Calculated properties

BeHfSi (P63/mmc); PBEsol; calculated gap between the highest occupied and lowest unoccupied levels: 0.000 eV
cubic hafnium(IV) nitride, substitutional Pd impurity at the Hf site, with 8.33% palladium; PBEsol; calculated gap between the highest occupied and lowest unoccupied levels: 0.000 eV
enargite Cu3AsS4, substitutional Ni impurity at the As site, on 1 of 4 sublattice sites; r2SCAN+SOC; calculated gap between the highest occupied and lowest unoccupied levels: 0.000 eV
HfSnS4 (P3m1), substitutional La impurity at the Hf site (site 1 of 2), on 1 of 6 sublattice sites; HSE06+D3(BJ); calculated gap between the highest occupied and lowest unoccupied levels: 0.000 eV; maximum site-projected spin moment: 0.197 μB
In8N3As5 (Pmm2), neutral In-on-As antisite (site 2 of 3), 32-atom cell; HSE06; calculated gap between the highest occupied and lowest unoccupied levels: 0.000 eV
rutile TiO2 (P42/mnm), Br substituting for O, 12.5% Br; HSE06; calculated gap between the highest occupied and lowest unoccupied levels: 1.009 eV; net spin magnetisation per cell: 1 μB; maximum site-projected spin moment: 0.332 μB
Ga6AlAs4Sb3 (Cm), neutral As vacancy (site 1 of 4), 42-atom cell; LDA; calculated gap between the highest occupied and lowest unoccupied levels: 0.000 eV
pyrochlore-type indium disilicate, substitutional Co impurity at the Si site, on 1 of 8 sublattice sites; HSE06; calculated gap between the highest occupied and lowest unoccupied levels: 2.506 eV; net spin magnetisation per cell: 1 μB; maximum site-projected spin moment: 1.083 μB
LaZnSbS (R-3m), substitutional Ca impurity at the La site, on 1 of 8 sublattice sites; LDA (VWN); calculated gap between the highest occupied and lowest unoccupied levels: 0.000 eV
Hf5RuZn4 (P4/mmm), Ti substituting for Hf (site 1 of 3), 1 in 20; WC; calculated gap between the highest occupied and lowest unoccupied levels: 0.000 eV
rock salt tin telluride (Fm-3m), substitutional Li impurity at the Sn site, on 1 of 16 sublattice sites; HSE06; calculated gap between the highest occupied and lowest unoccupied levels: 0.000 eV
In3Ga2P4As (Cm), Pb substituting for Ga (site 2 of 2), 1 in 6; LDA; calculated gap between the highest occupied and lowest unoccupied levels: 0.000 eV